According to PBEsol+D3(BJ), rhombohedral strontium hexafluoroplumbate (SrPbF6) (R-3) has a mean clamped-ion dielectric constant of 2.810, a static refractive index n(0) averaged over directions of 1.676 and a ne − no of 0.086. According to GGA-PBEsol, tetragonal Al2AuAgS4 (I-4) (remark: doubtful) has a mean clamped-ion dielectric constant of 7.031 and a static refractive index n(0) averaged over directions of 2.652. At the GGA-PBEsol level, tetragonal AgScS2 (P-42_1m) (remark: doubtful) shows a mean clamped-ion dielectric constant of 11.00, an average lattice thermal conductivity at 300 K of 2.257 W/(m K), a lattice thermal conductivity κ⊥ (normal to c) at 300 K of 2.281 W/(m K), a c-axis κ_lat at 300 K of 2.207 W/(m K), a mean phonon thermal conductivity κph at 300 K, excluding phonon-isotope scattering of 2.263 W/(m K) and a static refractive index n(0) averaged over directions of 3.317. At the r²SCAN+D3(BJ)-ATM level, trigonal Fr3HCl2 (P-3m1) shows a mean clamped-ion dielectric constant of 2.595, a static refractive index n(0) averaged over directions of 1.611 and a ne − no of 0.000. At the GGA-PBEsol level, HgBe3S3Se (R3m) (remark: doubtful) shows a mean clamped-ion dielectric constant of 6.608 and a static refractive index n(0) averaged over directions of 2.571. According to HLE16, monoclinic HfAgPO5 (C2/c) has a mean clamped-ion dielectric constant of 3.244 and a static refractive index n(0) averaged over directions of 1.801. At the r²SCAN level, Mg2Zn4SeS4Te (P3) shows a mean clamped-ion dielectric constant of 5.306, a static refractive index n(0) averaged over directions of 2.303 and a ne − no of -0.021. According to GGA-PBEsol, monoclinic CdZnSSe (Cm) (at 0.5 GPa) (remark: doubtful) has a mean clamped-ion dielectric constant of 6.804 and a static refractive index n(0) averaged over directions of 2.608. At the GGA-PBEsol level, monoclinic Pb2AgYS4 (P2/m) (on the lattice of YAgSn2S4) (remark: doubtful) shows a mean clamped-ion dielectric constant of 12.06 and a static refractive index n(0) averaged over directions of 3.473. According to GGA-PBEsol, monoclinic YHSSe (P2_1/m) has a mean clamped-ion dielectric constant of 6.757 and a static refractive index n(0) averaged over directions of 2.599. At the AM05+U level, ZrPd2O6 (P-31m) (remark: doubtful) shows a mean clamped-ion dielectric constant of 10.24 and a static refractive index n(0) averaged over directions of 3.200. At the GGA-PBEsol level, tetragonal VLiRbKTe4 (I-4) (remark: doubtful) shows a mean clamped-ion dielectric constant of 8.180 and a static refractive index n(0) averaged over directions of 2.860.